Computed values

Formula  System  Functional  Remark  Core-level C 1s binding-energy shift (relative to C bonded to 3 H and C in gaseous Ti(NEtMe)4) [eV]
α-cristobalite SiO2(101) with 4.9 single silanols per nm²  C atom (in C12H33N4Ti; bonded to 3 H and C; one of 4 alike) of reacted Ti(NEtMe)4 (turned into C12H33N4Ti (with H from the slab, on O)), coverage 0.61 per nm²  HSE06 ΔSCF on r2SCAN+rVV10 geometries  not checked against measurements; other products may be lower  0.12